Simulation summary

Crystal  System  Method  Remark  Result
amorphous GaZnO_x (Ga/Zn = 2/1)  Ga atom (bonded to 4 O; to 5 O without the defect; 1.76 Å from the defect) at an O vacancy (charge 0; the missing O was bonded to 2 Ga and 1 Zn; nearest metals Ga at 1.4 Å, Zn at 1.7 Å, Ga at 1.8 Å, Zn at 3.3 Å and Ga at 3.5 Å)  r²SCAN  such values missed their lab check; a learned potential made the glass  NQCC C_Q for Ga-71 -8.8 MHz; asymmetry ηQ of the quadrupole coupling tensor 0.84
amorphous In-Ga-Zn oxide (In:Ga:Zn = 1:3:2)  Ga atom (bonded to 5 O; to 4 O without the defect; 3.35 Å from the defect) at an O vacancy holding two H (charge 0; as two H on metals; the missing O was bonded to 1 Ga and 3 Zn; nearest metals Zn at 1.7 Å, Zn at 2.0 Å, Ga at 2.3 Å, Zn at 2.9 Å and Ga at 3.2 Å)  r²SCAN  such values missed their lab check; a learned potential made the glass  NQCC C_Q for Ga-71 21.3 MHz; asymmetry ηQ of the quadrupole coupling tensor 0.61
non-crystalline Ga2O3  Ga atom (bonded to 5 O; 3.65 Å from the defect) at an O vacancy (charge +2; the missing O was bonded to 3 Ga; nearest metals Ga at 1.4 Å, Ga at 2.0 Å, Ga at 2.3 Å, Ga at 2.7 Å and Ga at 3.3 Å)  HSE06 on r²SCAN geometries  such values missed their lab check; a learned potential made the glass  NQCC C_Q for Ga-71 -15.9 MHz
amorphous multicomponent oxide with In, Ga and Zn cations in a mole ratio of 1:4:1  Ga atom (neighbours O at 1.82, 1.86, 1.91 and 1.94 Å; nearest metal Ga at 3.03 Å; 3.27 Å from the defect) at interstitial H (charge +1; as a hydroxyl; nearest metals Ga at 2.4 Å, Ga at 2.4 Å, Ga at 2.8 Å, Zn at 2.9 Å and Ga at 3.0 Å)  HSE06 on r²SCAN geometries  such values missed their lab check; a learned potential made the glass  NQCC C_Q for Ga-71 19.4 MHz; asymmetry ηQ of the quadrupole coupling tensor 0.22
amorphous In-Ga-Zn oxide (In:Ga:Zn = 4:1:1)  Ga atom (bonded to 4 O at 1.83 to 1.94 Å), defect-free, quenched sample 6  HSE06 on r²SCAN geometries  such values missed their lab check; a learned potential made the glass; the sign means little, as η is near 1  NQCC C_Q for Ga-71 17.4 MHz
amorphous multicomponent oxide with In, Ga and Zn cations in a mole ratio of 5:1:6  Ga atom (bonded to 4 O at 1.82 to 1.94 Å), defect-free, melt-quenched sample 5  r²SCAN  such values missed their lab check; a learned potential made the glass  NQCC C_Q for Ga-71 22.3 MHz; asymmetry ηQ of the quadrupole coupling tensor 0.46
amorphous In-Ga oxide (In:Ga = 1:5)  Ga atom (bonded to 5 O; 3.33 Å from the defect) at an O vacancy holding one H (charge -1; as H on metal; the missing O was bonded to 1 In and 2 Ga; nearest metals Ga at 1.4 Å, Ga at 1.6 Å, In at 2.4 Å, Ga at 2.9 Å and Ga at 3.4 Å)  LAK on r²SCAN geometries  such values missed their lab check; a learned potential made the glass; metals trap two of the electrons, and in HSE06 such forms are almost never as stable as charge +1  NQCC C_Q for Ga-71 -16.7 MHz
amorphous InGaO_x (In/Ga = 3/1)  Ga atom (bonded to 4 O at 1.82 to 1.86 Å), defect-free, melt-quenched sample 8  HSE06 on r²SCAN geometries  such values missed their lab check; a learned potential made the glass; the sign means little, as η is near 1  NQCC C_Q for Ga-71 10.1 MHz
amorphous In-Ga-Zn oxide (In:Ga:Zn = 3:1:1)  Ga atom (bonded to 4 O; 3.26 Å from the defect) at an O vacancy holding one H (charge -1; as H on metal; the missing O was bonded to 2 In and 2 Zn; nearest metals Zn at 1.7 Å, Zn at 1.9 Å, In at 2.4 Å, Zn at 2.5 Å and Ga at 3.2 Å)  LAK on r²SCAN geometries  such values missed their lab check; a learned potential made the glass; it may ionize in a larger cell; metals trap two of the electrons, and in HSE06 such forms are almost never as stable as charge +1; includes a lasting rearrangement of the glass  NQCC C_Q for Ga-71 23.4 MHz
amorphous GaZnO_x (Ga/Zn = 5/1)  Ga atom (bonded to 4 O at 1.79 to 1.86 Å), defect-free, melt-quenched sample 7  r²SCAN  such values missed their lab check; a learned potential made the glass  NQCC C_Q for Ga-71 -15.0 MHz; asymmetry ηQ of the quadrupole coupling tensor 0.43
amorphous In-Ga oxide (In:Ga = 1:2)  Ga atom (neighbours O at 1.79, 1.83, 1.86 and 1.90 Å; nearest metal Ga at 2.92 Å; 2.4 Å from the defect) at interstitial H (charge +1; as a hydroxyl; nearest metals Ga at 2.4 Å, Ga at 2.4 Å, Ga at 3.0 Å, Ga at 3.1 Å and In at 3.4 Å)  r²SCAN  such values missed their lab check; a learned potential made the glass  NQCC C_Q for Ga-71 -16.0 MHz; asymmetry ηQ of the quadrupole coupling tensor 0.38
amorphous In-Ga oxide (In:Ga = 1:1)  Ga atom (bonded to 5 O; 3.48 Å from the defect) at an O vacancy with one H 3.0 Å away (charge +1; as H on metal; the missing O was bonded to 2 In and 2 Ga; the metals nearest to the vacant site are In at 2.2 Å, Ga at 2.4 Å, Ga at 2.4 Å, In at 2.8 Å and Ga at 3.4 Å)  r²SCAN  such values missed their lab check; a learned potential made the glass  NQCC C_Q for Ga-71 28.2 MHz; asymmetry ηQ of the quadrupole coupling tensor 0.30
amorphous GaZnO_x (Ga/Zn = 1/1)  Ga atom (bonded to 4 O; 3.61 Å from the defect) at an O vacancy (charge +2; the missing O was bonded to 2 Ga and 1 Zn; nearest metals Ga at 2.0 Å, Ga at 2.1 Å, Zn at 2.5 Å, Ga at 3.3 Å and Ga at 3.4 Å)  HSE06 on r²SCAN geometries  such values missed their lab check; a learned potential made the glass  NQCC C_Q for Ga-71 23.5 MHz
amorphous GaZnO_x (Ga/Zn = 1/2)  Ga atom (neighbours O at 1.86, 1.88 and 1.89 Å; H at 1.62 Å; nearest metal Zn at 2.93 Å; 1.62 Å from the defect) at an O vacancy holding two H (charge 0; as two H on metals; the missing O was bonded to 1 Ga and 3 Zn; nearest metals Ga at 1.8 Å, Zn at 2.1 Å, Zn at 2.2 Å, Zn at 3.1 Å and Zn at 3.2 Å)  LAK on r²SCAN geometries  such values missed their lab check; a learned potential made the glass; includes a lasting rearrangement of the glass  NQCC C_Q for Ga-71 11.6 MHz; asymmetry ηQ of the quadrupole coupling tensor 0.48
melt-quenched amorphous InGaZnO4 (quench rate 270 K/ps)  Ga atom (bonded to 4 O; 2.69 Å from the defect) at an O vacancy with one H 3.0 Å away (charge -1; as H on metal; the missing O was bonded to 1 In, 1 Ga and 1 Zn; the metals nearest to the vacant site are Zn at 1.6 Å, In at 2.0 Å, Ga at 2.5 Å, Zn at 3.1 Å and Zn at 3.5 Å)  LAK on r²SCAN geometries  such values missed their lab check; a learned potential made the glass; it may ionize in a larger cell; metals trap two of the electrons, and in HSE06 such forms are almost never as stable as charge +1; includes a lasting rearrangement of the glass  NQCC C_Q for Ga-71 -15.8 MHz
amorphous In-Ga-Zn oxide (In:Ga:Zn = 1:2:1)  Ga atom (bonded to 4 O; 3.26 Å from the defect) at an O vacancy (charge 0; the missing O was bonded to 1 In and 2 Ga; nearest metals Ga at 1.6 Å, Ga at 1.6 Å, In at 2.9 Å, Ga at 3.1 Å and Zn at 3.1 Å)  HSE06 on r²SCAN geometries  such values missed their lab check; a learned potential made the glass  NQCC C_Q for Ga-71 17.6 MHz
amorphous multicomponent oxide with In, Ga and Zn cations in a mole ratio of 2:1:1  Ga atom (bonded to 4 O; 3.22 Å from the defect) at an O vacancy with one H 2.1 Å away (charge -1; as H on metal; the missing O was bonded to 2 In and 1 Ga; the metals nearest to the vacant site are Ga at 1.5 Å, In at 1.7 Å, In at 2.3 Å, Ga at 3.8 Å and In at 3.9 Å)  HSE06 on r²SCAN geometries  such values missed their lab check; a learned potential made the glass; metals trap two of the electrons, and in HSE06 such forms are almost never as stable as charge +1  NQCC C_Q for Ga-71 17.6 MHz
amorphous GaZnO_x (Ga/Zn = 1/5)  Ga atom (bonded to 5 O; to 4 O without the defect; 3.39 Å from the defect) at an O vacancy holding one H (charge +1; as H on metal; the missing O was bonded to 2 Ga and 1 Zn; nearest metals Ga at 1.7 Å, Zn at 2.0 Å, Ga at 2.9 Å, Zn at 3.1 Å and Ga at 3.4 Å)  LAK on r²SCAN geometries  such values missed their lab check; a learned potential made the glass  NQCC C_Q for Ga-71 -23.2 MHz
amorphous multicomponent oxide with In, Ga and Zn cations in a mole ratio of 3:2:1  Ga atom (bonded to 4 O; 3.30 Å from the defect) at interstitial H (charge -1; as a hydroxyl; nearest metals Ga at 2.6 Å, Ga at 2.6 Å, In at 2.6 Å, Ga at 2.6 Å and In at 2.7 Å)  LAK on r²SCAN geometries  such values missed their lab check; a learned potential made the glass; it may ionize in a larger cell; metals trap two of the electrons, and in HSE06 such forms are almost never as stable as charge +1  NQCC C_Q for Ga-71 -19.7 MHz
amorphous In-Ga-Zn oxide (In:Ga:Zn = 2:1:3)  Ga atom (bonded to 4 O; to 5 O without the defect; 2.95 Å from the defect) at interstitial H (charge -1; as a hydroxyl; nearest metals Zn at 2.5 Å, Zn at 2.6 Å, In at 2.8 Å, Ga at 3.0 Å and In at 3.2 Å)  r²SCAN  such values missed their lab check; a learned potential made the glass; it may ionize in a larger cell; metals trap two of the electrons, and in HSE06 such forms are almost never as stable as charge +1; includes a lasting rearrangement of the glass  NQCC C_Q for Ga-71 18.8 MHz; asymmetry ηQ of the quadrupole coupling tensor 0.55
amorphous In-Ga oxide (In:Ga = 2:1)  Ga atom (neighbours O at 1.84, 1.86, 1.96 and 2.03 Å; H at 1.75 Å; nearest metal In at 2.97 Å; 1.75 Å from the defect) at an O vacancy holding one H (charge +1; as H on metal; the missing O was bonded to 2 In and 2 Ga; nearest metals Ga at 2.0 Å, In at 2.0 Å, In at 2.2 Å, Ga at 2.5 Å and Ga at 3.7 Å)  r²SCAN  such values missed their lab check; a learned potential made the glass  NQCC C_Q for Ga-71 -10.0 MHz; asymmetry ηQ of the quadrupole coupling tensor 0.31
amorphous multicomponent oxide with In, Ga and Zn cations in a mole ratio of 2:3:1  Ga atom (bonded to 4 O; 3.60 Å from the defect) at interstitial H (charge -1; as H on metal; nearest metals In at 1.7 Å, In at 3.0 Å, Ga at 3.1 Å, Ga at 3.3 Å and Ga at 3.6 Å)  r²SCAN  such values missed their lab check; a learned potential made the glass; usually not the lowest form at this charge  NQCC C_Q for Ga-71 -7.9 MHz; asymmetry ηQ of the quadrupole coupling tensor 0.36